First-principles data

Task: estimate the r²SCAN molecular dynamics result for a knocked-on germanium atom in Ge (No. 227) (144-atom simulation box at 0 K, one trajectory at recoil energy 14.3 eV, 4 bonded Ge neighbours, knock-on along [-1 -0.32 -0.49] at 54° to the direction towards one of them, Ge atom 4.7 Å forward along the recoil axis and 0.6 Å off it).
Answer: time at which the potential energy reaches its maximum 148.5 fs, displacement of the primary knock-on atom from its lattice site at maximum potential energy 3.93 Å and d_min(Ge–Ge) reached in the cell 2.06 Å

Task: estimate the r²SCAN molecular dynamics result for a knocked-on silicon atom in ordered Si₀.₅Ge₀.₅ (No. 216) (PKA bonded to 4 Ge, 144-atom supercell, T = 0 K, recoil about 3° off [111] and 3° from the direction to a bonded neighbor, impact parameter 0.1 Å with the Ge atom 2.4 Å ahead, single trajectory at a PKA energy of 15.7 eV).
Answer: time at which the potential energy reaches its maximum 113.8 fs, displacement of the primary knock-on atom from its lattice site at maximum potential energy 2.45 Å, d_min(Ge–Ge) reached in the cell 2.43 Å, Ge–Si distance of closest approach in the simulation cell 1.56 Å and d_min(Si–Si) reached in the cell 2.06 Å

Q: What does r²SCAN molecular dynamics give for a knocked-on silicon atom in Si (No. 227) (144-atom simulation box at 0 K, one trajectory at recoil energy 14.3 eV, 4 bonded Si neighbours, knock-on along [0.84 -0.49 -1] at 15° to the direction towards one of them, Si atom 2.3 Å forward along the recoil axis and 0.6 Å off it)?
A: The time at which the potential energy reaches its maximum is 89.9 fs, the displacement of the primary knock-on atom from its lattice site at maximum potential energy is 1.53 Å and the d_min(Si–Si) reached in the cell is 1.66 Å.

Task: estimate the r²SCAN molecular dynamics result for a knocked-on nitrogen atom in Si₃N₄ (β-Si₃N₄, 182-atom supercell, T = 0 K, single 20.6 eV recoil event, site not on a 3-fold axis, coordinated by 3 Si, initial velocity ≈3° from directly away from one bonded atom, 54° from the vector to a bonded atom and 93° from [0001], N lying 4.2 Å along and 0.2 Å off the recoil line).
Answer: time at which the potential energy reaches its maximum 43.1 fs, displacement of the primary knock-on atom from its lattice site at maximum potential energy 3.40 Å, d_min(N–N) reached in the cell 1.40 Å, N–Si distance of closest approach in the simulation cell 1.45 Å and d_min(Si–Si) reached in the cell 2.64 Å

Q: What does r²SCAN molecular dynamics give for a recoiling O atom in Al2O3 (corundum structure, bonded to 4 Al, 190-atom cell at 0 K, kicked along [-0.77 -0.23 1 0.05], 53° from pointing at a bonded neighbour, on a line that passes 0.6 Å from the O atom 2.5 Å ahead, one trajectory after a recoil of 24.8 eV)?
A: The time at which the potential energy reaches its maximum is 53.6 fs, the displacement of the primary knock-on atom from its lattice site at maximum potential energy is 3.09 Å, the d_min(Al–Al) reached in the cell is 2.45 Å, the Al–O distance of closest approach in the simulation cell is 1.46 Å and the d_min(O–O) reached in the cell is 1.31 Å.

Task: estimate the r²SCAN molecular dynamics result for a knocked-on carbon atom in SiC (No. 216) (184-atom simulation box at 0 K, one trajectory at recoil energy 39.1 eV, 4 bonded Si neighbours, knock-on along [0.32 -0.48 1] at 26° to the direction towards one of them, Si atom 1.7 Å forward along the recoil axis and 0.8 Å off it).
Answer: time at which the potential energy reaches its maximum 53.6 fs, displacement of the primary knock-on atom from its lattice site at maximum potential energy 4.57 Å, d_min(C–C) reached in the cell 1.19 Å, C–Si distance of closest approach in the simulation cell 1.18 Å and d_min(Si–Si) reached in the cell 1.96 Å

Task: estimate the r²SCAN molecular dynamics result for a recoiling C atom in C (Fd-3m) (bonded to 4 C, 184-atom cell at 0 K, kicked along [-0.04 -0.73 1], 35° from pointing at a bonded neighbour, on a line that passes 0.4 Å from the C atom 2.5 Å ahead, one trajectory after a recoil of 27.1 eV).
Answer: time at which the potential energy reaches its maximum 17.6 fs, displacement of the primary knock-on atom from its lattice site at maximum potential energy 1.67 Å and d_min(C–C) reached in the cell 1.10 Å

Task: estimate the r²SCAN molecular dynamics result for a knocked-on oxygen atom in HfO₂ (baddeleyite-type monoclinic phase with a < b < c and β = 99°, 192-atom cell, T = 0 K, one run, primary knock-on atom bonded to 4 Hf, launched with 20.6 eV at ~3° off [1̄00] and 43° from head-on with a bonded neighbour, aimed to miss the O atom 2.2 Å ahead by 1.2 Å) (remark: may be off, as a trajectory didn't conserve energy well).
Answer: time at which the potential energy reaches its maximum 59.5 fs, displacement of the primary knock-on atom from its lattice site at maximum potential energy 3.01 Å, d_min(Hf–Hf) reached in the cell 3.03 Å, Hf–O distance of closest approach in the simulation cell 1.60 Å and d_min(O–O) reached in the cell 1.64 Å

Q: What does r²SCAN molecular dynamics give for a recoiling S atom in MoS2 (2H polytype, bonded to 3 Mo, 150-atom cell at 0 K, at r2SCAN+rVV10's lattice, kicked about 3° off [000-1], 128° from pointing at a bonded neighbour, on a line that passes 0.2 Å from the Mo atom 4.7 Å ahead, one trajectory after a recoil of 8.29 eV)?
A: The time at which the potential energy reaches its maximum is 124.3 fs, the displacement of the primary knock-on atom from its lattice site at maximum potential energy is 1.96 Å, the d_min(Mo–Mo) reached in the cell is 3.02 Å, the Mo–S distance of closest approach in the simulation cell is 2.23 Å and the d_min(S–S) reached in the cell is 1.89 Å.

Q: What does r²SCAN molecular dynamics give for a knocked-on nitrogen atom in AlN (No. 186) (WZ, PKA coordinated by 4 Al, 192 atoms, 0 K, [0.11 0.08 -0.19 -1] recoil, 10° to a PKA→bonded neighbor vector, impact parameter b = 0.3 Å for Al 1.9 Å downrange, single run, E_PKA = 51.4 eV)?
A: The time at which the potential energy reaches its maximum is 51.9 fs, the displacement of the primary knock-on atom from its lattice site at maximum potential energy is 2.49 Å, the d_min(Al–Al) reached in the cell is 1.80 Å, the Al–N distance of closest approach in the simulation cell is 1.02 Å and the d_min(N–N) reached in the cell is 1.33 Å.